r2SCAN+rVV10 run on MoVTe₂Se₂ [P3m1, No. 156] finished: electronic density of states near the Fermi level (within about 0.2 eV) = 0.113 states/eV per atom, spin polarization around the Fermi energy = 8.85 %, maximum atom-resolved spin moment = 1.131 μ_B
optB88-vdW run on hcp Ag [P63/mmc] finished: electronic density of states near the Fermi level (within about 0.2 eV) = 0.280 states/eV per atom, mean Fermi velocity ⟨v_F⟩ = 13.82 10⁵ m/s, shear modulus (VRH average) = 27.10 GPa, Hill Young's modulus E_H = 74.15 GPa, energy relative to fcc = -1.46 meV atom⁻¹, Poisson's ratio (Hill) = 0.368; vs observed: Ag (Fm-3m): shear modulus = 27 GPa, Young's modulus = 79 GPa (polycrystal, 291 K, worked, static or longitudinal vibrations); Ag (fcc, Fm-3m): Poisson's ratio = 0.37 (298 K)
LAK run on LaGaGe [P6̄m2, No. 187] (remark: doubtful) finished: electronic density of states near the Fermi level (within about 0.2 eV) = 0.213 states/eV per atom
DFT-PBE run on NbP [P63/mmc], on the lattice of VP finished: electronic density of states near the Fermi level (within about 0.2 eV) = 0.350 states/eV per atom, mean Fermi velocity ⟨v_F⟩ = 4.347 10⁵ m/s
DFT-r2SCAN run on B2 nickel monoaluminide, -2.4% uniaxial strain along [001], other dimensions held finished: electronic density of states near the Fermi level (within about 0.2 eV) = 0.390 states/eV per atom, mean Fermi velocity ⟨v_F⟩ = 7.694 10⁵ m/s, strain-induced change in total energy = 4.733 meV atom⁻¹, σ (uniaxial, tension positive) = -5.449 GPa
revPBE run on hcp Rh [P63/mmc], +0.5% uniaxial strain along [0001] finished: electronic density of states near the Fermi level (within about 0.2 eV) = 1.757 states/eV per atom
DFT (LDA) run on SrPd₂Ge₂ [I4/mmm, No. 139], at 8 GPa finished: electronic density of states near the Fermi level (within about 0.2 eV) = 0.576 states/eV per atom
rVV10 run on WReS₃Se, free-standing 2D crystal finished: electronic density of states near the Fermi level (within about 0.2 eV) = 0.539 states/eV per atom
DFT-PBEsol run on Sn4Ge3C [P-43m], +2.4% uniaxial strain along [111] (remark: doubtful) finished: electronic density of states near the Fermi level (within about 0.2 eV) = 0.129 states/eV per atom
revTPSS run on dhcp lanthanum finished: electronic density of states near the Fermi level (within about 0.2 eV) = 1.555 states/eV per atom
DFT-PBEsol run on Nb₂CN [P3̄m1, No. 164] finished: electronic density of states near the Fermi level (within about 0.2 eV) = 0.417 states/eV per atom
DFT-PBE run on CoNiSi₂ [Pmc2₁, No. 26] finished: electronic density of states near the Fermi level (within about 0.2 eV) = 0.344 states/eV per atom
DFT-r2SCAN run on Si₄GeC₃ [Cm, No. 8], +1.5% uniaxial strain along [010] finished: electronic density of states near the Fermi level (within about 0.2 eV) = 0.086 states/eV per atom
DFT-PBE run on Ga3PAsSb [P3m1], +1.5% biaxial strain in the (0001) plane finished: electronic density of states near the Fermi level (within about 0.2 eV) = 0.033 states/eV per atom
DFT-PBEsol run on rock salt lanthanum arsenide [Fm3̄m, No. 225], -2% biaxial strain in the (001) plane (remark: doubtful) finished: electronic density of states near the Fermi level (within about 0.2 eV) = 0.127 states/eV per atom
PBE+D3 run on SnSi₃C₂Ge₂ [Pmm2, No. 25], -1.2% biaxial strain in the (100) plane finished: electronic density of states near the Fermi level (within about 0.2 eV) = 0.227 states/eV per atom
RPBE run on Sr2TiNbO6 [P4/mmm] finished: electronic density of states near the Fermi level (within about 0.2 eV) = 0.225 states/eV per atom
DFT-PBE run on Pb₂NbWO₆ [P4/mmm, No. 123], at 8 GPa finished: electronic density of states near the Fermi level (within about 0.2 eV) = 0.351 states/eV per atom
DFT-PBEsol run on Cu₂MnGaSe₄ [I4̄, No. 82], -1.6% biaxial strain in the (001) plane finished: electronic density of states near the Fermi level (within about 0.2 eV) = 0.327 states/eV per atom, spin polarization around the Fermi energy = 99.29 %, maximum atom-resolved spin moment = 4.030 μ_B
DFT-PBE run on TiSi [Cmmm], +2.4% biaxial strain in the (100) plane, other dimensions held finished: electronic density of states near the Fermi level (within about 0.2 eV) = 0.591 states/eV per atom, strain-induced change in total energy = 14.52 meV atom⁻¹, average in-plane stress (σ_xx + σ_yy)/2 (tensile > 0) = 6.223 GPa
RPBE run on ZrW2Mo [P2/m] finished: electronic density of states near the Fermi level (within about 0.2 eV) = 0.816 states/eV per atom, mean Fermi velocity ⟨v_F⟩ = 4.761 10⁵ m/s, shear modulus (VRH average) = 75.91 GPa, Hill Young's modulus E_H = 203.8 GPa, Poisson's ratio (Hill) = 0.342, polycrystalline longitudinal sound velocity = 4.900 km/s
WC run on Pt₂Si (diplatinum silicide) [P6₃/mmc, No. 194], at 3 GPa finished: electronic density of states near the Fermi level (within about 0.2 eV) = 0.403 states/eV per atom
DFT-PBE run on AlInMnNi [P4/mmm, No. 123], +3% biaxial strain in the (001) plane, other dimensions held finished: electronic density of states near the Fermi level (within about 0.2 eV) = 0.549 states/eV per atom, spin polarization around the Fermi energy = -7.20 %, maximum atom-resolved spin moment = 3.105 μ_B, strain-induced change in total energy = 15.03 meV atom⁻¹, average in-plane stress (σ_xx + σ_yy)/2 (tensile > 0) = 5.597 GPa
DFT-PBE run on TaNb2P3 [I4/mmm], at 4 GPa finished: electronic density of states near the Fermi level (within about 0.2 eV) = 0.732 states/eV per atom